First-principles data

CaMgPtIn (Cmc2_1); r²SCAN; mean atomic volume 22.4 A^3/atom